Crystal, Space group, Case, Functional, Remark, Result
Ca2Ge7O16, P-4b2, "V on Ge's site, site 4g at 0.37 0.87 0", HSE06, -, ε(+/0) − Ev 1.71 eV; Ec − ε(+/0) 3.40 eV; ε(0/−) − Ev 3.50 eV; Ec − ε(0/−) 1.61 eV
orthorhombic inverse perovskite Ca₃SiO, "Pnma, No. 62", O antisite on the Si site (O_Si), r2SCAN with HSE06 band edges, further charges may be stable, ε(+/0) − Ev 0.39 eV; Ec − ε(+/0) 0.23 eV
Y₂ZrS₅, "Pnma, No. 62", "(001) face, S termination above 3 S, from the bulk band edges", r2SCAN, -, electron affinity (EA) 4.72 eV
monoclinic HfO₂, "P2₁/c, No. 14", Ca dopant on a Hf site (Ca_Hf), r2SCAN, -, metastable ε(−/2−) − Ev 0.27 eV
Ta₃S₅, "P1, No. 1", "(11̄3) face, 3 S (out of 5 S) termination above TaS₅", r2SCAN, -, WF 4.69 eV
InGaZnO₄, "P2/m, No. 10", "vacancy–Al defect pair (Va_Zn–Al_Zn), ordered alloy structure", HSE06, -, "binding energy of the complex (Fermi level in the middle of the gap, isolated defects minus complex) 0.92 eV; binding energy of the complex (Fermi level at the conduction band minimum, isolated defects minus complex) 0.92 eV"
reidite-type HfSiO₄, -, "(001) face, 2 O termination above HfSi", r2SCAN, -, Δz of surface O (positive away from the slab center) 0.03 Å
Ga2Se5, C2/m, -, r2SCAN+rVV10, -, energy of exfoliation 17.6 meV/Å²; exfoliation energy per atom 71 meV per atom; monolayer ionization potential 5.64 eV; E_vac − E_CBM (monolayer) 3.90 eV